First-principles data

formula & case & functional & remark & mean length of the Si-Mo bonds to the surface [Å] & mean length of the O-Mo bonds to the surface [Å] & mean Bader charge of a molecule's largest adsorbed fragment [e] & change in the cell's dipole moment from the uninhibited surface (positive if its positive end points outward) [e Å] \\
\hline
bare Mo(110) & full inhibitor layer of trimethoxy(propyl)silane (bound by Si(nPr)(OMe)3 → SiC5H13O2* + CH2O* + ½ H2), 1.54 nm² cell, 2.0 molecules per nm² & r²SCAN+rVV10 & the first product reacted further & 2.50 & 2.25 & -0.42 & 1.48 \\